Calculated properties

Sn3Ge3N8 (R3) was studied in PET-OMAD-S (machine-learned potential), where its lowest optical phonon at the zone centre (negative if imaginary) equals 89.94 cm⁻¹.
Within MACE-MPA-0 (machine-learned potential), CaZnO$_{2}$ (#187) is found to have a lowest optical phonon at the zone centre (negative if imaginary) of -139.7 cm⁻¹.
Ag$_{3}$Pd$_{3}$GaSb (#160) was studied in PET-OMat-S (machine-learned potential), where its lowest optical phonon at the zone centre (negative if imaginary) equals 32.56 cm⁻¹.
zinc blende SiGe (biaxial ε$_{∥}$ = +1.2%, (110) plane) was studied in PET-OMAD-S (machine-learned potential), where its lowest optical phonon at the zone centre (negative if imaginary) equals 393.4 cm⁻¹.